dielectric-dependent r2SCAN hybrid on r2SCAN geometries gives interstitial F at the perfect 60° dislocation in Si (Fd-3m) (Burgers vector 1/2⟨110⟩, line along ⟨110⟩, glide plane (111), core structure: glide set, with a 5/7 ring and its core atoms paired along the line, one defect per 15.4 Å of line) (remark: the same calculation in r2SCAN missed its lab check) a dislocation binding energy of the defect with charge +1, positive if attractive of 1.17 eV.
HSE06 on r2SCAN geometries predicts that B_Ga substitutional defect at a 90° Shockley partial with Ga core in cubic GaAs (F-43m, No. 216) (Burgers vector 1/6⟨112⟩, line along ⟨110⟩, glide plane (111), core structure: glide set, with the double-period reconstruction, one defect per 16.0 Å of line) (remark: the same calculation in r2SCAN missed its lab check in Si) has a binding energy to the dislocation (positive = attractive) at a Fermi level 0.45 eV above the VBM of 0.52 eV and a binding energy to the dislocation (positive = attractive) at a Fermi level 1.19 eV above the VBM of 0.48 eV.